DFT results

r²SCAN run on orthorhombic Au2S2SeSn (space group Cmc21) finished: Debye temperature from elastic constants = 119.0 K
GGA-PBEsol run on cubic AgCuGaY (space group F-43m) finished: elastic constant C44 = 5.70 GPa, Poisson's ratio (Voigt–Reuss–Hill average) = 0.458, isotropic aggregate VP = 3.718 km/s
BEEF-vdW run on rhombohedral AgCo3Ir (space group R3m) finished: calculated bandgap = 0.00 eV
PET-MAD-S 1.6+D3(BJ) (machine-learned potential) run on monoclinic Br4Cl2LuY (space group C2), +1.5% biaxial strain in the (001) plane finished: V/N = 33.9 Å³/atom
LDA run on tetragonal AuPd2Ta (space group I4/mmm) finished: min. optical phonon freq. at Γ (imag. as negative) = 120.8 cm⁻¹
r²SCAN run on tetragonal CaNiO2 (space group P4/mmm) finished: ΔEf = -2.03 eV/atom
LDA run on cubic HfV (space group Pm-3m), spins parallel finished: magnetic moment = 0.47 Bohr magnetons per atom
r²SCAN run on orthorhombic CuNiPd4Sn2 (space group Pmmm), +4.5% shear strain between [010] and [001] finished: mean density of states in a window of roughly ±0.2 eV centred on EF = 0.405 states/eV per atom, strain energy = 6.759 meV per atom, stress in shear = 3.178 GPa
MACE-MPA-0 (machine-learned potential) run on rhombohedral N5Sc4Y (space group R-3m) finished: V/N = 12.2 Å³/atom
r²SCAN run on trigonal LiNaNb2Te4 (space group P-3m1) finished: elastic constant C13 = 30.11 GPa, elastic constant C33 = 82.40 GPa, elastic constant C44 = 31.76 GPa, Poisson's ratio (Voigt–Reuss–Hill average) = 0.235, isotropic aggregate VP = 3.956 km/s, polycrystalline transverse sound velocity = 2.329 km/s
GGA-PBEsol run on CoZr4N5 (space group I4/m), spins alternating (101) planes finished: mean density of states in a window of roughly ±0.4 eV centred on EF = 0.336 states/eV per atom, maximum site-projected spin moment = 1.971 Bohr magnetons, relative energy (reference: run with ferromagnetic initial moments) = -64.80 meV per Co atom
HSE run on PbCaSn2O6 (space group P4/mmm) finished: calculated bandgap = 3.43 eV
HISS run on rhombohedral Hg2Mg4Pd (space group R-3m) (remark: without LO-TO splitting) finished: maximum zone-center phonon frequency (no LO-TO splitting) = 247 cm⁻¹
WC run on tetragonal BiNiPd6 (space group P4/mmm), +2% uniaxial strain along [001] finished: magnetic moment = 0.16 Bohr magnetons per atom
mBJ run on orthorhombic Ca4GaO8Ta (space group Cmmm) (remark: doubtful) finished: harmonic mean of the directional hole effective masses = 1.944 m_0
HSE run on In2Te3 (space group Fdd2) finished: calculated bandgap = 0.00 eV [experiment: In2Te3 (F-43m): band gap = 1.0 eV (298 K)]